Computed values

MgHg2S2Se (C2) by r2SCAN+rVV10 -> ρ 6.686 g/cc, average nearest-neighbour interatomic distance 2.425 angstrom, unit-cell edge length a 6.838 angstrom, b-axis lattice constant 4.242 angstrom, lattice parameter c 9.800 angstrom, conventional unit-cell parameter β 96.54 deg
CaSbO3 (C2/m) by GGA-PBEsol -> ρ 5.165 g/cc, average nearest-neighbour interatomic distance 2.096 angstrom, unit-cell edge length a 9.847 angstrom, b-axis lattice constant 5.781 angstrom, lattice parameter c 5.724 angstrom, conventional unit-cell parameter β 124.1 deg